Calculated properties

* Ga2MoTiZr2 in #71: a learned potential, harmonic, on a structure that the potential relaxed and DFT didn't minimum optical mode frequency at Γ from a machine-learning force field (MLFF, imaginary modes negative) 102 1/cm, MLIP highest zone-center phonon frequency without the non-analytical correction 308 1/cm, MLIP-predicted frequency of the softest cell-doubling mode (negative for an unstable mode) 58 1/cm, largest imaginary phonon frequency from a machine-learning potential (given as negative, 0 if none) 0 1/cm, MLIP maximum phonon frequency 308 1/cm, ⟨ωph⟩ (ML potential) 180 1/cm
* AgKSe in #198, element: K: a learned potential, harmonic, on a structure that the potential relaxed and DFT didn't minimum optical mode frequency at Γ from a machine-learning force field (MLFF, imaginary modes negative) 42 1/cm, MLIP highest zone-center phonon frequency without the non-analytical correction 185 1/cm, MLIP-predicted frequency of the softest cell-doubling mode (negative for an unstable mode) 28 1/cm, largest imaginary phonon frequency from a machine-learning potential (given as negative, 0 if none) 0 1/cm, MLIP maximum phonon frequency 199 1/cm, ⟨ωph⟩ (ML potential) 108 1/cm
* SnRh2 in #62, element: Sn: a learned potential, harmonic, on a structure that the potential relaxed and DFT didn't minimum optical mode frequency at Γ from a machine-learning force field (MLFF, imaginary modes negative) 67 1/cm, MLIP highest zone-center phonon frequency without the non-analytical correction 241 1/cm, MLIP-predicted frequency of the softest cell-doubling mode (negative for an unstable mode) 40 1/cm, largest imaginary phonon frequency from a machine-learning potential (given as negative, 0 if none) 0 1/cm, MLIP maximum phonon frequency 245 1/cm, ⟨ωph⟩ (ML potential) 152 1/cm
* NaK2P in #63, element: Na: PET-OMAD, harmonic (on a structure that the potential relaxed and DFT didn't) minimum optical mode frequency at Γ from a machine-learning force field (MLFF, imaginary modes negative) 67 1/cm, MLIP highest zone-center phonon frequency without the non-analytical correction 295 1/cm, MLIP-predicted frequency of the softest cell-doubling mode (negative for an unstable mode) 31 1/cm, largest imaginary phonon frequency from a machine-learning potential (given as negative, 0 if none) 0 1/cm, MLIP maximum phonon frequency 302 1/cm, ⟨ωph⟩ (ML potential) 118 1/cm
* InSbSe2 in R3m: a learned potential, harmonic, on a structure that the potential relaxed and DFT didn't minimum optical mode frequency at Γ from a machine-learning force field (MLFF, imaginary modes negative) 51 1/cm, MLIP highest zone-center phonon frequency without the non-analytical correction 177 1/cm, MLIP-predicted frequency of the softest cell-doubling mode (negative for an unstable mode) 24 1/cm, largest imaginary phonon frequency from a machine-learning potential (given as negative, 0 if none) 0 1/cm, MLIP maximum phonon frequency 196 1/cm, ⟨ωph⟩ (ML potential) 90 1/cm
* HfNaCsF6 in #216: a learned potential, harmonic, on a structure that the potential relaxed and DFT didn't minimum optical mode frequency at Γ from a machine-learning force field (MLFF, imaginary modes negative) 86 1/cm, MLIP highest zone-center phonon frequency without the non-analytical correction 598 1/cm, MLIP-predicted frequency of the softest cell-doubling mode (negative for an unstable mode) 41 1/cm, largest imaginary phonon frequency from a machine-learning potential (given as negative, 0 if none) 0 1/cm, MLIP maximum phonon frequency 598 1/cm, ⟨ωph⟩ (ML potential) 229 1/cm
* NaKCs in #129: a learned potential, harmonic, on a structure that the potential relaxed and DFT didn't minimum optical mode frequency at Γ from a machine-learning force field (MLFF, imaginary modes negative) 15 1/cm, MLIP highest zone-center phonon frequency without the non-analytical correction 132 1/cm, MLIP-predicted frequency of the softest cell-doubling mode (negative for an unstable mode) -49 1/cm, largest imaginary phonon frequency from a machine-learning potential (given as negative, 0 if none) -49 1/cm, MLIP maximum phonon frequency 132 1/cm
* LiBH4 in #137: a learned potential, harmonic, on a structure that the potential relaxed and DFT didn't minimum optical mode frequency at Γ from a machine-learning force field (MLFF, imaginary modes negative) -189 1/cm, MLIP highest zone-center phonon frequency without the non-analytical correction 2485 1/cm, MLIP-predicted frequency of the softest cell-doubling mode (negative for an unstable mode) -198 1/cm, largest imaginary phonon frequency from a machine-learning potential (given as negative, 0 if none) -198 1/cm, MLIP maximum phonon frequency 2491 1/cm